Calculated properties

[RPBE] Ti substitution for Si at the (114)[1-10] symmetric tilt GB in C11b-type WSi2, solute concentration at the boundary of 1 atom/0.82 nm² (remark: not checked against measurements): impurity segregation energy at the most favourable site with respect to a substitutional lattice site in bulk WSi2 (negative = exothermic) = -1.37 eV